First-principles data

Formula; Space group; Functional; Remark; E_f [eV per atom]
Hg6TeSe5; P1; PET-OMat-S (machine-learned potential); -; -0.16
Au2MnSiS3Te; Cm; PBEsol; -; -0.18
Sc2FeAl4Ga2; I4/mmm; r²SCAN; -; -0.44
Ag₃Cu₃Al; R3m, No. 160; vdW-DF2; doubtful: it includes the strain energy of another functional's geometry; 0.14